Crystal  Space group  Theory  ΔE<sub>f</sub> [eV/atom]
LaBe3N3  Pm-3n  r2SCAN  -1.18